DFT results

| compound | symmetry | case | method | remark | result |
|---|---|---|---|---|---|
| the gas-phase protolysis Nb(CH3)3Cl2 + HCOOH → Nb(HCOO)(CH3)3Cl + HCl | - | - | PW6B95-D3(BJ)//ωB97X-D3(BJ) | the same calculation in ωB97M-V missed its lab check on activation energies; the saddle lies below the separated products | singlet TS enthalpy relative to isolated reactants (T = 298 K) 7.1 kJ mol⁻¹ |
| hydroxylated α-cristobalite SiO₂(101) (single silanols, 4.9 OH/nm²) | - | reaction O-SiI3* + NH3 → O-SiI2(NH2)* + HI (co-reactant's ligand exchange; following O-H* + SiI4 → O-SiI3* + HI; the grafted Si is bonded to one O of the surface), 1.63 nm² supercell | r2SCAN+rVV10 | - | highest occupied orbital energy E_HOMO of the unreacted slab (vacuum level at zero) -6.91 eV; E_LUMO of the slab vs. vacuum (before the step) -2.83 eV; energy of the slab's highest occupied state with respect to vacuum after reaction and desorption of any gaseous byproduct -6.89 eV; E_LUMO of the reacted slab vs. vacuum (any gas-phase product removed) -2.00 eV |
| Si3Ge (P-4m2) with Be on 6.25% of the Ge sites (7.5×10²⁰ cm⁻³) | - | ordered alloy, periodic array of neutral dopants, at the undoped r2SCAN lattice, no spin-orbit coupling | HSE06 on r2SCAN geometries | this method missed its lab check | calculated band gap change of the undoped host at the same hole concentration in a jellium background -0.019 eV; hole optical effective mass (undoped host, same hole concentration, jellium background) 0.371 m_0; unscreened ħω_p (undoped host, same hole concentration in jellium) 2.37 eV |
| polar orthorhombic (Pca21) HfO2 with Al on 12.5% of the cation sites and W on 6.25% of the cation sites | - | stress-free, one quasi-random Hf26Al4W2O64 cell, uniform polarization reversal through the tetragonal structure | r2SCAN+rVV10 | this method missed its lab check; the path passes a structure below both polar states; probably an upper bound; the tetragonal structure is distorted; real films switch at far lower fields | E_c,int from the path's maximum slope, forward direction 15.5 MV/cm; intrinsic coercive field for backward switching, from the steepest slope of the energy path 21.7 MV/cm |
| second transition state in the aqueous cleavage of the Si-O bond of Si(CH3)3-OH (a cluster model of a low-k organosilicate) by water (helped by H3PO4) | - | 3 further explicit waters, etchant at 1 mol/L, associative path; at this point: Si-O breaks and H transfer | ωB97M-V/SMD//B3LYP-D4 | - | Si–O(leaving group) Wiberg bond index 0.19; q_IAO(central Si) 1.52 e; IAO charge on the leaving O -0.75 e |
| AlN | P6₃mc | chromium on the aluminum sublattice at a threading screw dislocation with b = [0001], screw dislocation, b = [0001], line parallel to b, lowest-energy core configuration found, 1 defect per 10.0 Å of dislocation length | r2SCAN meta-GGA | not checked against measurements | charge transition level ε(-1/-2) in the bulk, relative to the VBM 4.48 eV |
| cassiterite (O₂Sn) | - | silver dopant on a tin site, charge -1, spin 1, about D2h symmetry, nucleus: Sn with 6 O at 2.02 to 2.08 Å, 3.71 Å from the atom with the most spin, mean of 4 alike | HSE06 hybrid DFT | the isotropic part lacks core polarization | principal ¹¹⁹Sn hyperfine coupling constant of smallest magnitude 14.5 MHz; A(¹¹⁹Sn) principal value (middle in magnitude) 20.9 MHz; largest-magnitude principal value of the ¹¹⁹Sn hyperfine tensor 21.9 MHz |
| an O vacancy in amorphous In-Ga-Zn oxide (In:Ga:Zn = 10:1:1) | - | 177-atom sample no. 1, Fermi level at the conduction band minimum, against ½O2 | HISS | a learned potential made the glass; not checked against measurements | min. E_f over sites (charge state +2) 2.27 eV |